Computed values

Compound  Symmetry  Case  Method  Remark  Result
In$_4$Sb$_3$Se  I$\bar{4}$2m, #121  $\mathrm{Bi_{Sb}}$ (site 2 of 2), 1/12 substitution  HSE06 hybrid DFT  -  N(E) within ~0.4 eV of E$_F$ 0.258 states/eV per atom
InGa4NAs4  R3m  neutral Ga vacancy (site 1 of 4), 40-atom cell, from the pure elements  DFT-LDA  doubtful: it includes the strain energy of another functional's geometry  formation energy E$_f$ 3.04 eV
Si7C4Ge3  P1  neutral Si vacancy (site 2 of 7), 28-atom cell  r2SCAN+SOC  -  N(E) within ~0.4 eV of E$_F$ 0.195 states/eV per atom
LaZrCu  Cmcm  (001) surface, 4.9 Å film  r2SCAN+D3(BJ)  -  surface energy 1.38 J m⁻²
alpha-cristobalite germanium dioxide  P4$_1$2$_1$2, #92  (001)-oriented surface, t$_{film}$ = 9.0 Å  r2SCAN meta-GGA  -  surface energy 1.69 J m⁻²
In$_4$Ga$_3$P$_3$Sb$_4$  P1, #1  -  HISS+SOC  -  computed maximum gap around the Fermi energy 0.754 eV; computed occupied-unoccupied gap 0.754 eV
Ca$_4$Ag$_2$Ga  R$\bar{3}$m, #166  (0001)-oriented surface, t$_{film}$ = 8.3 Å  GGA-PBEsol  -  vacuum work function 2.70 eV
MgNi5  Cmmm  -  r2SCAN+rVV10  -  magnetic moment 0.45 μB per atom
HfZrN$_2$O  I4mm, #107  (100)-oriented surface, t$_{film}$ = 4.0 Å  DFT-LDA  doubtful: it includes the strain energy of another functional's geometry  surface energy 1.25 J m⁻²
CdHgZnSe3  Cm  -  GGA-PBEsol  -  volume 26.2 Å3/atom
Ti3Nb3C2As2  Cm  -  PBEsol+DMFT  -  largest long-lived d-shell local moment in the paramagnetic state 0.087 μ_B; largest unscreened (instantaneous) d-shell local moment 1.712 μ_B; quasiparticle mass enhancement 1/Z 1.118
Nb (niobium)  Fd$\bar{3}$m, #227  (111)-oriented surface, t$_{film}$ = 6.6 Å  r2SCAN meta-GGA  -  mean distance to the closest neighbouring atom 2.732 Å; geometric slab thickness excluding atomic radii 4.266 Å; minimum interatomic distance 2.630 Å
ZrP$_2$S$_6$  P4$_2$/m, #84  $\mathrm{C_{P}}$, 1/8 substitution  HSE06 hybrid DFT  -  computed maximum gap around the Fermi energy 2.299 eV; computed occupied-unoccupied gap 0.000 eV
Au$_3$Cu$_2$In  Cmmm, #65  (010)-oriented surface, t$_{film}$ = 6.5 Å  r2SCAN meta-GGA  -  surface energy 0.75 J m⁻²
Ca$_2$Pt$_4$Ga$_3$Al  P$\bar{4}$m2, #115  -  mBEEF  -  N(E) within ~0.4 eV of E$_F$ 0.397 states/eV per atom
Fe$_{13}$Si$_2$  C2/m, #12  (100)-oriented surface, t$_{film}$ = 11.3 Å  r2SCAN meta-GGA  doubtful  vacuum work function 4.26 eV
CsHg$_2$TlSe$_4$  I222, #23  -  GGA-PBEsol  -  formation enthalpy -0.42 eV per atom
tetragonal silver cadmium iodide  I$\bar{4}$2m, #121  (101)-oriented surface, t$_{film}$ = 17.0 Å  GGA-PBEsol  -  surface energy 0.11 J m⁻²
PdAuIn$_4$  P4/mmm, #123  (101)-oriented surface, t$_{film}$ = 14.9 Å  HSE06 hybrid DFT  -  vacuum work function 4.03 eV
ZnAlPS  -  slab model of the (11$\bar{2}$0) surface, ~13 Å thick, indexed on the ordered crystal's axes, outermost P replaced by Sb  optB86b-vdW  -  computed direct gap E$_g$,dir 1.720 eV
AgSbSe  Pnma, #62  (010)-oriented surface, t$_{film}$ = 6.4 Å  MS-B86bl  -  IP 4.86 eV
PtTe  R$\bar{3}$m, #166  $\mathrm{Sn_{Pt}}$, 1/14 substitution  r2SCAN+D3(BJ)  -  N(E) within ~0.4 eV of E$_F$ 0.443 states/eV per atom
Ba$_3$Ga$_2$  P4/mbm, #127  $\mathrm{H_{i}}^{×}$, 40-atom cell, Ba-rich growth conditions  HSE06 hybrid DFT  doubtful: it includes the strain energy of another functional's geometry  formation energy E$_f$ -0.86 eV
LaNiO$_6$I  P312, #149  (11$\bar{2}$0)-oriented surface, t$_{film}$ = 7.8 Å  GGA-PBEsol  -  IP 5.45 eV